First-principles data

SnP [I4mm] was studied in DFT-r2SCAN, where its N_5s(E_F) of Sn in states/(eV·Sn atom) equals 0.11, its N_5p(E_F) of Sn in states/(eV·Sn atom) equals 0.16 and its N_3p(E_F) of P in states/(eV·P atom) equals 0.16.
Within DFT-r2SCAN, Mg8Ni2Pt [C2/m] is found to have a N_3d(E_F) of Ni in states/(eV·Ni atom) of 0.43 and a N_5d(E_F) of Pt in states/(eV·Pt atom) of 0.14.